First-principles data

Compound  Case  Method  Remark  ¹⁷O QCC (C_Q) [MHz]  EFG asymmetry parameter η
reduced-density amorphous InGaZnO4 (ρ = 5.53 g cm⁻³)  O atom (neighbours Ga at 1.85 Å (which has 4 O), Zn at 1.92 Å (4 O), In at 2.14 Å (5 O), Zn at 2.42 Å (3 O); 2.54 Å from the defect) at an O vacancy (charge 0; the missing O was bonded to 1 Ga and 2 Zn; nearest metals Zn at 1.7 Å, Ga at 1.9 Å, Zn at 2.5 Å, Zn at 3.3 Å and Ga at 3.8 Å)  HSE06 on r2SCAN geometries  such values missed their lab check; a learned potential made the glass; it may ionize in a larger cell  4.08  0.59